DFT results

optPBE-vdW predicts that ZrSnSe₄ in P2/m (remark: doubtful: it includes the strain energy of another functional's geometry) has an E_form of -0.80 eV atom⁻¹.
PET-OMat-S (machine-learned potential) gives Ga₅N₂P₃ in R3m an E_form of -0.24 eV atom⁻¹.
DFT (PBEsol) gives Ti₄Ag₃Au₅ in Imm2 an E_form of -0.22 eV atom⁻¹.
hybrid DFT (HSE06) predicts that MnAg₅Al in P4/mmm has an E_form of 0.05 eV atom⁻¹.